First-principles data

When La2In2O4I3Br (space group #107) is calculated with HSE06+D3, the theoretical band gap is 1.47 eV.

When selenium(IV) oxide (space group #225) is calculated with HSE06+D3(BJ), the theoretical band gap is 1.32 eV.

We ran PBEsol+DMFT on V2ReS6 (space group Cm) (+0.75% uniaxial strain along [010]) and found that its theoretical band gap is 0.00 eV.

We ran hybrid DFT (HSE06) on GeCN2 (space group P63/mmc) and found that its theoretical band gap is 0.91 eV.